First-principles data

HSE06 hybrid DFT run on InTa3Bi5 in P6/mmm, no. 191, (10-10) in-plane biaxial strain of -3% (remark: doubtful: the k-mesh, or the interpolation on it, may be too coarse) finished: density of states N(E) averaged over approximately E_F ± 0.2 eV = 0.457 states/eV per atom
rev-vdW-DF2 run on SnPtS2Te2 in P2/m, no. 10, (001) in-plane biaxial strain of -2.4% finished: density of states N(E) averaged over approximately E_F ± 0.2 eV = 0.265 states/eV per atom, strain energy = 7.092 meV atom⁻¹, ⟨σ_∥⟩ (tension positive) = -1.849 GPa
DFT-LDA run on Ti2W2Cu3 in P3m1, no. 156 finished: density of states N(E) averaged over approximately E_F ± 0.2 eV = 0.813 states/eV per atom
DFT (PBEsol) run on NbPSe in P4/nmm, on the lattice of UPSe finished: density of states N(E) averaged over approximately E_F ± 0.2 eV = 0.699 states/eV per atom
DFT-LDA run on NiAs-type titanium monotelluride finished: density of states N(E) averaged over approximately E_F ± 0.2 eV = 0.610 states/eV per atom, average Fermi velocity = 2.130 10⁵ m/s
r2SCAN meta-GGA run on dicalcium cuprate in Immm, no. 71, P = 5 GPa finished: density of states N(E) averaged over approximately E_F ± 0.2 eV = 0.113 states/eV per atom
TPSS run on double perovskite strontium copper tungstate, (100) in-plane biaxial strain of +1.5% finished: density of states N(E) averaged over approximately E_F ± 0.2 eV = 0.299 states/eV per atom
HSE06 hybrid DFT run on Y3Co2Zn4 in P-6, no. 174 finished: density of states N(E) averaged over approximately E_F ± 0.2 eV = 0.571 states/eV per atom
r2SCAN meta-GGA run on dinickel boride in I4/mcm, no. 140, +1% strain along the [001] axis, no transverse cell relaxation finished: density of states N(E) averaged over approximately E_F ± 0.2 eV = 0.581 states/eV per atom, strain energy = 1.040 meV atom⁻¹, axial stress under uniaxial loading (tensile positive) = 3.835 GPa
HSE06 hybrid DFT run on MgScIr4 in F-43m finished: density of states N(E) averaged over approximately E_F ± 0.2 eV = 0.680 states/eV per atom
r2SCAN meta-GGA run on Rb2UBr6 in Fm-3m, no. 225, (001) in-plane biaxial strain of +1.5% (remark: doubtful) finished: density of states N(E) averaged over approximately E_F ± 0.2 eV = 0.935 states/eV per atom, spin polarization around the Fermi energy = 100 %
HSE06 hybrid DFT run on A15 Nb3Au, (111) in-plane biaxial strain of +3% finished: density of states N(E) averaged over approximately E_F ± 0.2 eV = 1.017 states/eV per atom